Simulation summary

We ran TM on ordered PdAl₁.₇₅In₀.₂₅ (P4̄3m) and found that its formation energy is -0.43 eV atom⁻¹.
We ran r²SCAN on lead dichloride (P2₁/m) (ε_biax = +1% in the (100) plane) and found that its energy relative to the unstrained structure is 0.596 meV per atom and its ⟨σ∥⟩ (tension positive) is 0.310 GPa.
We ran r2SCAN+SOC on HfTiPd4Al2 (P-6m2) and found that its volume is 16.3 A^3/atom.
We ran MACE-MPA-0 (machine-learned potential) on Ga₄InMgS₈ (F4̄3m) and found that its volume is 20.6 A^3/atom.
We ran r²SCAN on AlGaSb2O8 (P2) (+1% biaxial strain in the (001) plane) and found that its energy relative to the unstrained structure is 2.465 meV per atom and its ⟨σ∥⟩ (tension positive) is 3.776 GPa.
We ran HSEsol on Ni₂LaAs₂ (I4/mmm) (ε_biax = +1.5% in the (001) plane) and found that its calculated E_gap is 0.00 eV.
We ran r2SCAN+D3(BJ) on TiZr₃Se₂Te₆ (P2/m) and found that its formation energy is -1.11 eV atom⁻¹.
We ran PET-OMat-S (machine-learned potential) on Mn₄TiNb (F4̄3m) and found that its bulk elastic modulus is 172 GPa.
When 3C-carborundum (F4̄3m) is calculated with r²SCAN, the calculated density is 3.224 g cm⁻³, the average nearest-neighbor distance ⟨dNN⟩ is 1.886 angstrom, the unit-cell parameter a is 4.355 angstrom and the minimum nearest-neighbour distance for Si is 1.886 angstrom. Measurements on SiC (F-43m) find a density of 3.211 g/cm³ (3C) and a = 4.36 Å (3C, 298 K).
When TiGe₃O₈ (C2/m) is calculated with PET-OMat-S (machine-learned potential), the lattice thermal conductivity at 300 K, averaged over x, y and z is 15.45 W/(m·K) and the average κL at 300 K (isotopically pure) is 15.78 W/(m·K).
We ran r2SCAN+D3(BJ)-ATM+SOC on Al₄InP₄Sb (R3m) and found that its orientationally averaged effective hole mass (harmonic average) is 0.271 m_0.
When Al₂Ga₃P₃As₂ (Imm2) (in the In₃Al₂P₃As₂ lattice) is calculated with r²SCAN, the average nearest-neighbor distance ⟨dNN⟩ is 2.504 angstrom and the avg. NN distance at the Ga site (4 neighbors) is 2.523 angstrom.
We ran B3LYP+SOC on AlGaBeSe₄ (I4̄) (ε_biax = +0.8% in the (001) plane) and found that its volume is 23.8 A^3/atom.
When Cu3Ti-type SnCu₃ (ε_biax = -2.4% in the (010) plane) is calculated with GGA-PBEsol (remark: without LO-TO splitting), the top zone-centre optical mode is 244 cm-1.
When rutile iridium dioxide (ε_[100] = +2%, uniaxial) is calculated with GGA-PBEsol, the electronic density of states near the Fermi level (within about 0.2 eV) is 0.479 states/eV per atom, the energy relative to the unstrained structure is 1.307 meV per atom and the uniaxial stress σ (positive in tension) is 2.051 GPa.
We ran LDA on PtSnS₄ (P3̄m1) (external pressure of 2 GPa) and found that its calculated Eg^dir is 1.234 eV.